- tetragonal NbP(101) covered by cubic YPd3(110): r2SCAN+rVV10 work of separation 3.22 J/m², shortest distance across 2.20 Å, contact potential -0.02 eV
- orthorhombic ZrO2(100) covered by cubic Mo3Ga(100): r2SCAN+rVV10 (remark: this method failed a lab check: work of separation) work of separation 2.21 J/m²